First-principles data

The complex formed by Si replacing Hf and C replacing O in baddeleyite-type hafnium dioxide (charge +1, spin 1/2, on the O site with 4 Hf at a mean 2.20 Å, about C1 symmetry, nucleus: Hf with 7 O at 2.02 to 2.30 Å, 3.19 Å from the atom with the most spin) was studied in HSE06 hybrid DFT (remark: this charge is never the stable one; the isotropic part lacks core polarization), where its hafnium-177 hyperfine interaction tensor eigenvalue closest to zero equals 13.4 MHz, its principal component of A(¹⁷⁷Hf) with the second-largest magnitude equals 13.8 MHz and its hafnium-177 hyperfine interaction tensor eigenvalue farthest from zero equals 16.9 MHz.